cubic Sc₃InO (space group Pm3̄m) by MACE-MPA-0 (machine-learned potential) => polycrystalline longitudinal elastic wave velocity vl 5.947 km/s, vt (polycrystal) 3.513 km/s, θD from elastic constants 442.5 K
orthorhombic PdFe₅B₂ (space group Immm) by DFT (PBEsol) => polycrystalline longitudinal elastic wave velocity vl 6.293 km/s, vt (polycrystal) 3.163 km/s, θD from elastic constants 486.5 K
cubic V₁₂SnAs₃ (space group Fm3̄) by PET-MAD-S 1.6 (machine-learned potential) => polycrystalline longitudinal elastic wave velocity vl 6.505 km/s, vt (polycrystal) 3.568 km/s, θD from elastic constants 496.9 K
rock-salt neptunium monobismuthide by optB88-vdW (remark: doubtful: the cell is unstable against strain in DFT) => polycrystalline longitudinal elastic wave velocity vl 2.967 km/s, vt (polycrystal) 1.714 km/s, θD from elastic constants 177.3 K